We ran r²SCAN on Ti5C3As2 (R-3m) (face: (0 0 1), rich: As) and found that its γ_(001) (most stable termination, As-rich limit) is 0.85 J m⁻² and its work function of the most stable (001) termination in the As-rich limit is 5.61 eV.